1. amorphous-phase SiO2, θ(F) = 4.1 nm⁻², ligand transfer F* + HCOOH → HCOO* + HF, which hands HCOO to a top Si atom (originally bonded to 3 O and 1 F), 1.45 nm² cell: r2SCAN+rVV10 (remark: one patch of a glass that a learned potential made; the surface is metastable, as it has a lower form) q_Bader(Si, reacting atom) at the TS 3.36 e, q_Bader(F, reacting atom) at the TS -0.81 e, q_Bader(H, reacting atom) at the TS 0.69 e